First-principles data

With r²SCAN on HSE06 geometries, we obtain for a Ta atom occupying a Hf lattice site in m-HfO₂ (charge -1, spin 1, about C1 symmetry, nucleus: Hf with 7 O at 2.04 to 2.26 Å, 3.39 Å from the atom with the most spin) (remark: hardly checked against measurements for such a metal; the isotropic part lacks core polarization) an isotropic ¹⁷⁷Hf hyperfine coupling a of 4.91 MHz and an axial ¹⁷⁷Hf hyperfine coupling b (A∥ = a + 2b) of -0.14 MHz.